polar o-Hf0.5Zr0.5O2 with 3.12% of the cations replaced by Zn and 1.56% of the O sites left vacant as compensation, (001) film at +2% biaxial strain, one quasi-random Zr16Hf15ZnO63 cell, single domain, axis 1 the long one and 3 along the polarization as counted from fluorite by DFT-r2SCAN (remark: not checked against measurements) -> piezoelectric constant e33 -1.93 C/m², piezoelectric constant e31 -3.33 C/m², piezoelectric constant e32 -2.04 C/m², piezoelectric constant e15 -0.60 C/m², piezoelectric constant e24 0.44 C/m²